Computed values

zirconium oxide ZrO₂ in No. 137, tetragonal polymorph / r2SCAN / net Bader charge of O on the site with 4 Zr nearest neighbors: -1.35 e / net Bader charge of Zr on the site with 8 O nearest neighbors: 2.69 e